First-principles data

[r²SCAN, against HSE06's band edges] MgB9N (R-3m, #166), interstitial bromine: donor ionization energy ΔED from the conduction band edge = 0.47 eV, acceptor ionization energy = 1.96 eV, deepest defect level measured from the nearest band edge = 0.47 eV
[r²SCAN, against HSE06's band edges] LaP7 (P21/c, #14), phosphorus-site manganese: donor ionization energy ΔED from the conduction band edge = 1.10 eV, acceptor ionization energy = 1.04 eV, deepest defect level measured from the nearest band edge = 0.40 eV, defect luminescence band maximum = 0.85 eV, classical capture barrier = 0.97 eV
[r²SCAN, against HSE06's band edges] SiO2 (Ibam), Sb on Si's site: donor ionization energy ΔED from the conduction band edge = 4.29 eV, acceptor ionization energy = 4.01 eV, deepest defect level measured from the nearest band edge = 3.62 eV
[r²SCAN, against HSE06's band edges] ordered In0.5GaAl0.5O3 (C2/c, #15), interstitial carbon: donor ionization energy ΔED from the conduction band edge = 0.82 eV, acceptor ionization energy = 3.40 eV, deepest defect level measured from the nearest band edge = 1.87 eV
[r²SCAN+rVV10, against HSE06's band edges] ordered CdTe0.25Se0.75 (Pmm2, #25), selenium-site tin: donor ionization energy ΔED from the conduction band edge = 0.55 eV, acceptor ionization energy = 1.03 eV, deepest defect level measured from the nearest band edge = 0.55 eV, defect luminescence band maximum = 0.39 eV, classical capture barrier = 0.11 eV
[r²SCAN, against HSE06's band edges] orthorhombic Y2W3O12 (Pbcn, #60), interstitial potassium: donor ionization energy ΔED from the conduction band edge = 1.47 eV, deepest defect level measured from the nearest band edge = 1.47 eV
[r²SCAN, against HSE06's band edges] zinc-blende AlP, aluminum-site nickel: donor ionization energy ΔED from the conduction band edge = 2.16 eV, acceptor ionization energy = 1.17 eV, deepest defect level measured from the nearest band edge = 1.12 eV, defect luminescence band maximum = 0.97 eV, classical capture barrier = 1.21 eV
[r²SCAN, against HSE06's band edges] MgGeAs2 (I-42d, #122), germanium-site cobalt: donor ionization energy ΔED from the conduction band edge = 1.25 eV, acceptor ionization energy = 0.57 eV, deepest defect level measured from the nearest band edge = 0.66 eV
[r²SCAN, against HSE06's band edges] PbZrS3 (Pnma, #62), zirconium-site gallium (remark: relaxed again to a volume 10% larger than its try's): donor ionization energy ΔED from the conduction band edge = 1.35 eV, deepest defect level measured from the nearest band edge = 0.67 eV, Ga acceptor level above the valence band maximum = 0.67 eV
[r²SCAN, against HSE06's band edges] wurtzite GaN (P63mc), Mn on Ga's site: donor ionization energy ΔED from the conduction band edge = 1.84 eV, acceptor ionization energy = 1.95 eV, deepest defect level measured from the nearest band edge = 1.36 eV
[r²SCAN, against HSE06's band edges] Zr3TiO8 (I-42m), interstitial Cu: donor ionization energy ΔED from the conduction band edge = 0.89 eV, deepest defect level measured from the nearest band edge = 2.50 eV
[r²SCAN, against HSE06's band edges] Sr2GeO4 (Pna21, #33), germanium-site gallium: donor ionization energy ΔED from the conduction band edge = 4.16 eV